We ran DFT (LDA) on a (001)-oriented slab of NaHg (ca. 8 Å thick, outermost mercury exchanged for gold) and found that its electron work function is 3.5 eV.

When ordered Sc0.75In0.25N in P-43m is calculated with DFT-PBE, the mixing energy relative to ScN and InN in the F-43m structure is 0.846 meV per atom.

When a sheet of MoSTe in R3m (2 layers) is calculated with DFT (LDA) (remark: doubtful), the electron affinity (EA) is 5.9 eV.

We ran DFT (LDA) on a neutral Cu-on-Ca antisite in CaCuO2 in P4/mmm (32-atom cell) and found that its N(E) within ~0.4 eV of E_F is 0.254 states/eV per atom.

We ran DFT-PBE on a neutral Al-on-Ga antisite (site 3 of 3) in Ga3Al2Sb5 in Cm (30-atom cell) and found that its avg. 1NN radial relaxation around the defect (+ outward, − inward) is 0.004 Å and its greatest distance moved by any host atom is 0.004 Å.

When a neutral lanthanum-site vacancy (V_La) in LaB6 (lanthanum hexaboride) in Pm-3m (B-rich environment, 28 atoms per supercell) is calculated with MACE-MPA-0 (machine-learned potential), the ΔE_f is 0.7 eV.

When ordered Sr0.5Ca0.5Br2 (11-20) in R-3m (film 7.8 angstroms in thickness) is calculated with HSE06@PBE, the electron affinity (EA) is 1.9 eV.

We ran rev-vdW-DF2 on a 2D form of 1T-germanium diiodide (2-layer-thick film) and found that its electron affinity (EA) is 4.0 eV.